rev-vdW-DF2 predicts that a single sheet of InS in the GaSe structure type on a polar single sheet of Ga2Se3 in the α-In2Se3 structure type (1×1 InS cells on 1×1 polar-layer cells, polar layer strained, dipole toward the GaSe-type overlayer on its fourfold side) (remark: not checked against measurements) has a VBM energy with the top-side vacuum level set to zero of -5.326 eV and a conduction-band minimum (CBM) measured from the upper-surface vacuum level of -4.922 eV.
rev-vdW-DF2 with spin-orbit coupling gives a 6-layer stack of BN in Ab Bc Ca Ab Ca Ab stacking (sites lettered from the bottom, anions in capitals) (remark: not checked against measurements) a VBM at K relative to the vacuum level above of -5.622 eV, a contribution of layer 1 from the bottom to the valence band maximum of 100 %, a contribution of layer 2 from the bottom to the valence band maximum of 0.00 %, a contribution of layer 3 from the bottom to the valence band maximum of 0.00 %, a contribution of layer 4 from the bottom to the valence band maximum of 0.00 % and a contribution of layer 5 from the bottom to the valence band maximum of 0.00 %.
HSE06 on r²SCAN+rVV10 geometries gives AbbA BaaB stacking of GaSe-type Ga2SSe (Se-Ga-Ga-S from the bottom) on GaSe-type Ga2SSe (S-Ga-Ga-Se from the bottom) (site letters run upward through the stack, cations lowercase and anions uppercase) (remark: not checked against measurements) a vacuum-aligned VBM (upper-side vacuum as zero, at 0.17 of the Γ-to-K path) of -6.343 eV, a contribution of layer 1 from the bottom to the valence band maximum of 50 %, a contribution of layer 2 from the bottom to the valence band maximum of 50 %, a CB edge position (M point) vs. top vacuum level of -3.694 eV, a projected weight of the lowest-energy conduction band state on layer 1 from the bottom of 50 % and a projected weight of the lowest-energy conduction band state on layer 2 from the bottom of 50 %.
optB86b-vdW predicts that a bilayer of WSiGeN4 (N-Ge-N-W-N-Si-N from the bottom) on MoSi2N4 in AbBcBbA CbBaBbC stacking (sites lettered from the bottom, anions in capitals, strained to a common lattice) (remark: not checked against measurements) has a VBM energy with the top-side vacuum level set to zero of -4.919 eV and a conduction-band minimum (CBM) measured from the upper-surface vacuum level of -3.377 eV.
DFT-LDA gives an AbbA–BaaB-stacked antiparallel homobilayer of GaSe-type InTe (site letters run upward through the stack, cations lowercase and anions uppercase) (remark: not checked against measurements) a VBM energy with the top-side vacuum level set to zero of -5.207 eV and a conduction-band minimum (CBM) measured from the upper-surface vacuum level of -4.288 eV.
HSE06 on r²SCAN+rVV10 geometries gives the NbOI2-type TaOF2 monolayer (relaxed from a polar initial structure) (remark: not checked against measurements; it has no polar well; another form is lower than the polar one) a VBM at S relative to the vacuum level above of -6.558 eV and a vacuum-aligned CBM at the Gamma point (top-side vacuum reference) of -5.119 eV.
optB86b-vdW predicts that a vertically stacked bilayer of SnSSe over PtSe2 (SnSSe ordered S-Sn-Se from below) in AbC AbC stacking (stacking listed bottom to top, anions in uppercase, layers strained to a common in-plane lattice constant) (remark: not checked against measurements) has a VBM energy with the top-side vacuum level set to zero of -5.393 eV and a conduction-band minimum (CBM) measured from the upper-surface vacuum level of -5.178 eV.
PBEsol with spin-orbit coupling predicts that α-In2Se3-type monolayer In2Se2Te (Se-In-Te-In-Se, bottom to top) (relaxed from a polar start, tetrahedral metal below and octahedral metal above) (remark: not checked against measurements; rough, as the gap is nearly or fully closed; another form is lower than the polar one) has a vacuum-aligned VBM (upper-side vacuum as zero, at 0.08 of the Γ-to-K path) of -5.414 eV and an energy of the conduction band bottom at 0.08 of the Γ-to-K line with the top-side vacuum level set to zero of -5.353 eV.
r²SCAN+rVV10 gives a vertically stacked bilayer of ZrSSe over ZrSe2 (ZrSSe ordered Se-Zr-S from below) in AbC AbC stacking (stacking listed bottom to top, anions in uppercase, layers strained to a common in-plane lattice constant) (remark: not checked against measurements) an absolute Γ-point VBM position (referenced to the vacuum above) of -5.853 eV, a contribution of layer 1 from the bottom to the valence band maximum of 99 %, a contribution of layer 2 from the bottom to the valence band maximum of 1 %, a CB edge position (M point) vs. top vacuum level of -5.147 eV, a projected weight of the lowest-energy conduction band state on layer 1 from the bottom of 56 % and a projected weight of the lowest-energy conduction band state on layer 2 from the bottom of 44 %.
HSE06 on r²SCAN+rVV10 geometries predicts that a bilayer of WSiGeN4 (N-Si-N-W-N-Ge-N from the bottom) in AbBcBbA BcCaCcB stacking (site letters run upward through the stack, cations lowercase and anions uppercase) (remark: not checked against measurements) has an absolute Γ-point VBM position (referenced to the vacuum above) of -5.840 eV, a contribution of layer 1 from the bottom to the valence band maximum of 2 %, a contribution of layer 2 from the bottom to the valence band maximum of 98 %, a K-point conduction-band minimum (CBM) measured from the upper-surface vacuum level of -4.037 eV, a projected weight of the lowest-energy conduction band state on layer 1 from the bottom of 100 % and a projected weight of the lowest-energy conduction band state on layer 2 from the bottom of 0.00 %.
rev-vdW-DF2 gives a bilayer of HfSSe (Se-Hf-S from the bottom) on HfSe2 in AbC AcB stacking (stacking listed bottom to top, anions in uppercase, layers strained to a common in-plane lattice constant) (remark: not checked against measurements) a VBM energy with the top-side vacuum level set to zero of -5.474 eV and a conduction-band minimum (CBM) measured from the upper-surface vacuum level of -5.156 eV.
r²SCAN+rVV10 predicts that a bilayer of GaSe-type Ga2SeTe (Te-Ga-Ga-Se from the bottom) on SnSe2 in AbC BaaB stacking (stacking listed bottom to top, anions in uppercase, layers strained to a common in-plane lattice constant) (remark: not checked against measurements; rough, as the gap is nearly or fully closed) has an absolute Γ-point VBM position (referenced to the vacuum above) of -5.505 eV, a contribution of layer 1 from the bottom to the valence band maximum of 0.00 %, a contribution of layer 2 from the bottom to the valence band maximum of 100 %, a CB edge position (M point) vs. top vacuum level of -5.489 eV, a projected weight of the lowest-energy conduction band state on layer 1 from the bottom of 98 % and a projected weight of the lowest-energy conduction band state on layer 2 from the bottom of 2 %.
optB86b-vdW gives the AbC BcA-stacked HfSSe/HfS2 heterobilayer with HfSSe on top, ordered Se-Hf-S from the bottom (stacking listed bottom to top, anions in uppercase, layers strained to a common in-plane lattice constant) (remark: not checked against measurements) a VBM energy with the top-side vacuum level set to zero of -5.788 eV and a conduction-band minimum (CBM) measured from the upper-surface vacuum level of -5.312 eV.
HSE06 on r²SCAN+rVV10 geometries predicts that a vdW heterobilayer (top layer MgCl2, bottom layer HfS2, 0° twist, AbC AbC stacking) (stacking listed bottom to top, anions in uppercase, layers strained to a common in-plane lattice constant) (remark: not checked against measurements) has an absolute Γ-point VBM position (referenced to the vacuum above) of -6.944 eV, a contribution of layer 1 from the bottom to the valence band maximum of 100 %, a contribution of layer 2 from the bottom to the valence band maximum of 0.00 %, a CB edge position (M point) vs. top vacuum level of -4.870 eV, a projected weight of the lowest-energy conduction band state on layer 1 from the bottom of 100 % and a projected weight of the lowest-energy conduction band state on layer 2 from the bottom of 0.00 %.
DFT-LDA predicts that a bilayer of GaSe-type GaInSe2 (Se-Ga-In-Se from the bottom) in AbbA CbbC stacking (site letters run upward through the stack, cations lowercase and anions uppercase) (remark: not checked against measurements) has a VBM energy with the top-side vacuum level set to zero of -5.907 eV and a conduction-band minimum (CBM) measured from the upper-surface vacuum level of -4.893 eV.
r²SCAN+rVV10 predicts that a bilayer of GaSe-type GaInS2 (S-In-Ga-S from the bottom) on SnS2 in AbC BccB stacking (stacking listed bottom to top, anions in uppercase, layers strained to a common in-plane lattice constant) (remark: not checked against measurements) has a vacuum-aligned VBM (upper-side vacuum as zero, at 0.28 of the Γ-to-K path) of -6.329 eV, a contribution of layer 1 from the bottom to the valence band maximum of 14 %, a contribution of layer 2 from the bottom to the valence band maximum of 86 %, a CB edge position (M point) vs. top vacuum level of -4.800 eV, a projected weight of the lowest-energy conduction band state on layer 1 from the bottom of 98 % and a projected weight of the lowest-energy conduction band state on layer 2 from the bottom of 2 %.